Simulation summary

MS-B86bl predicts that La2Pt2Mg (space group Immm) (remark: doubtful: it includes the strain energy of another functional's geometry) has a formation energy per atom of -0.92 eV/atom.

PBEsol gives tetragonal BaCa$_{2}$PBi (space group P4mm, tetragonal) a formation energy per atom of -0.99 eV/atom.